Computed values

amorphous In-Zn mixed oxide with a molar In-to-Zn ratio of 5:1, O atom (neighbours In at 2.12 Å (which has 4 O), In at 2.23 Å (4 O), In at 2.25 Å (6 O), In at 2.33 Å (6 O); 2.53 Å from the defect) at an O vacancy (charge +1; the missing O was bonded to 3 In and 1 Zn; nearest metals In at 1.7 Å, Zn at 2.4 Å, In at 2.7 Å, In at 2.9 Å and In at 2.9 Å) | LAK on r2SCAN geometries (remark: not checked against measurements; a learned potential made the glass; it may ionize in a larger cell; this form is never the stable one in HSE06) | isotropic ¹⁷O hyperfine coupling: -67.7 MHz | principal ¹⁷O hyperfine value (smallest in size): -58.9 MHz | principal ¹⁷O hyperfine value (middle in size): -59.2 MHz | principal ¹⁷O hyperfine value (largest in size): -85.1 MHz
clean Ru(0001), reaction CoCp(CO)2 → Co(C5H5)(CO)* + CO* (CoCp(CO)2 = dicarbonyl(cyclopentadienyl)cobalt) at a full inhibitor layer of aniline (bound by aniline → C6H6N* + ½ H2; 1.9 per nm²), in-plane cell area 1.57 nm², pressure of the gas 10 Pa | transition-state theory on r2SCAN+rVV10 (remark: not checked against measurements; with estimated vibrations) | Arrhenius activation energy of the reaction from the adsorbed state (250 °C): 0.54 eV | log10 of the prefactor of the reaction from the adsorbed state in s⁻¹ (250 °C): 13.1 | log10 of the rate constant of the reaction from the adsorbed state in s⁻¹ (250 °C): 7.9 | log10 of the reverse rate constant in s⁻¹ (250 °C): 3.9 | log10 of the forward rate per site in s⁻¹, ignoring the reverse reaction (250 °C): 4.2